Calculated properties

| formula | symmetry | method | remark | mixing enthalpy with respect to Imm2 Al4BSb5 and Imm2 Al4BAs5 [meV atom⁻¹] |
|---|---|---|---|---|
| Al4BSbAs4 | Imm2 | DFT-r2SCAN | doubtful: it includes the strain energy of another functional's geometry | -27.46 |